HSE06 on r2SCAN geometries predicts that Al_Zn at the ISF on the (111) plane in ZnS (space group F-43m) (charge +1) (remark: not checked against measurements) has a dopant segregation energy at the site closest to the fault plane, taken from the side of the polar fault with the lower dopant energy, negative values meaning segregation is favored of 0.005 eV and a dopant segregation energy at the most favorable site near the fault, taken from the side of the polar fault with the lower dopant energy, negative values meaning segregation is favored of -0.012 eV.

RPBE on rescaled rev-vdW-DF2 geometries gives a single W_Al defect 2.9 Å beneath the Al-terminated NiAl(100) surface (remark: the same calculation in rev-vdW-DF2 missed its lab check on pure metals) an energy of the impurity at this site relative to the same kind of site 5.7 Å deep (negative means more stable here) of -0.14 eV.

r²SCAN predicts that Cr substituting for Nb at the unstable stacking fault for 1/2[1-11] slip on (110) in Nb (space group Im-3m) (remark: not checked against measurements) has a segregation energy at the site closest to the fault plane (negative = bound) of 0.092 eV, a ΔE_seg (most favorable site near the fault, negative = segregation favored) of 0.013 eV and a Δγ per 1% of sites (dilute random solution estimate) of 6.8 mJ/m².

PBEsol on rescaled r2SCAN geometries (VASP) predicts that H in an interstitial site at the intrinsic (111) stacking fault in Al (space group Fm-3m) (remark: not checked against measurements) has a ΔE_seg, most favourable site in the fault, negative values favouring segregation of -0.059 eV and a segregation energy to the near-fault site favored by r2SCAN, though not by this method, with negative values indicating binding of -0.031 eV.